- Ti(0001)/w-ZnO(0001)/Ti(0001) junction in short circuit, 8 cation planes thick, hcp Ti strained to fit the film, single domain, planes counted from the interface that the polarization points away from: r2SCAN+rVV10 (remark: not checked against measurements; an electrode reconstructed; an interface reacted) mean cation Bader charge q_Bader in cation plane 1 0.22 e, mean cation Bader charge q_Bader in cation plane 2 1.26 e, mean cation Bader charge q_Bader in cation plane 3 1.26 e, mean cation Bader charge q_Bader in cation plane 4 1.26 e, mean cation Bader charge q_Bader in cation plane 5 1.27 e, mean cation Bader charge q_Bader in cation plane 6 1.26 e